Calculated properties

bare W(110), C atom (bonded to 2 H, C and S) of intact adsorbed HexSH, coverage 0.88 per nm² / RPBE ΔSCF on r²SCAN+rVV10 geometries (remark: its lab check passed, but had no case like this; at best metastable, as a reacted form is lower) / C 1s core-electron binding energy (CEBE) from EF on a scale anchored to one measured line 284.99 eV
Ru(0001)-(2×2) with 0.25 ML of O in hcp sites, C atom (in C5H5; bonded to H and 2 C, and to Ru of the surface; C-C 1.42 to 1.46 Å, C-surface Ru 2.40 Å; one of 2 alike) of the adsorbed product of the step RuCp2 → Ru(C5H5)* + C5H5*, surface coverage 0.99 nm⁻² / RPBE ΔSCF on r²SCAN+rVV10 geometries (remark: its lab check passed, but had no case like this; the product may have lower forms) / C 1s core-electron binding energy (CEBE) from EF on a scale anchored to one measured line 284.32 eV
F-terminated amorphous Al2O3 (7.2 F nm⁻²), C atom (bonded to H and 2 C) of intact adsorbed acetylacetone (enol), surface coverage 0.90 nm⁻² / PBEsol ΔSCF on r²SCAN+rVV10 geometries (remark: its lab check passed, but had no case like this; one small patch, and a learned potential made the glass; the surface is metastable, as it has a lower form) / C 1s core-level binding energy (CLBE, from the surface's pre-adsorption vacuum level, aligned to one measured peak) 291.16 eV
pristine copper (111) substrate, C atom (bonded to 3 H and C; one of 2 alike) of intact adsorbed iPrOH, surface coverage 1.14 nm⁻² / r²SCAN ΔSCF on r²SCAN+rVV10 geometries (remark: the hole is probably overscreened in this small cell) / C 1s core-electron binding energy (CEBE) from EF on a scale anchored to one measured line 284.87 eV
gaseous (tert-butylimido)tris(diethylamido)tantalum (Ta(NtBu)(NEt2)3), C atom (bonded to N and 3 C), isolated gas-phase molecule / r²SCAN ΔSCF on r²SCAN+rVV10 geometries (remark: its lab check passed, but lacked some of these elements) / C 1s ionization potential (IP, relative to vacuum, aligned to one experimental line) 290.81 eV / C 1s binding energy shift relative to C bonded to 4 H in gas-phase CH4 -0.03 eV / C 1s initial-state shift vs. C bound to 4 H in CH4(g) 1.48 eV / final-state component ΔE_final of the C 1s shift from C bonded to 4 H in CH4 gas -1.51 eV
α-cristobalite SiO2(101) slab terminated by 2.4 Me3SiO and 2.4 OH groups per nm² of surface, C atom (in a molecule with no bond to the surface; bonded to H and 2 C) of intact adsorbed acetylacetone (enol), surface coverage 0.61 nm⁻² / r²SCAN ΔSCF on r²SCAN+rVV10 geometries (remark: its lab check passed, but had no case like this; one of several forms of this termination; at best metastable, as a reacted form is lower) / C 1s core-level binding energy (CLBE, from the surface's pre-adsorption vacuum level, aligned to one measured peak) 289.81 eV
gaseous triphenylbismuth (BiPh3), C atom (bonded to H and 2 C; the 2nd highest in binding energy of 3 such; one of 6 alike), isolated molecule / PBEsol ΔSCF on r²SCAN+rVV10 geometries (remark: its lab check passed, but lacked some of these elements) / C 1s ionization potential (IP, relative to vacuum, aligned to one experimental line) 289.98 eV / C 1s binding energy shift relative to C bonded to 4 H in gas-phase CH4 -0.86 eV
bare NiSi(010), in the setting Pnma, whose b is the shortest axis, C atom (in CH3Al; bonded to 3 H and Al) of reacted AlHMe2 (split into CH4Al (on Ni and Si) and CH3 (on Si)), coverage 0.89 per nm² / RPBE ΔSCF on r²SCAN+rVV10 geometries (remark: its lab check passed, but had no case like this; the thin slab distorts; the surface is metastable, as it has a lower form; other products may be lower) / C 1s core-electron binding energy (CEBE) from EF on a scale anchored to one measured line 283.01 eV